the transition state of the gas-phase protolysis CrO2Cl2 + (CH3)3CNH2 → CrO2((CH3)3CNH)Cl + HCl, singlet path | ωB97X-D3(BJ) | length of the Cr-Cl bond being cleaved: 3.25 Å | Mayer bond order of the scissile chromium–chlorine bond: 0.20 | length of the H-N bond being cleaved: 1.19 Å | Mayer bond order of the scissile hydrogen–nitrogen bond: 0.51 | bond-forming Cr···N distance: 1.92 Å | MBO of the forming Cr–N bond: 0.82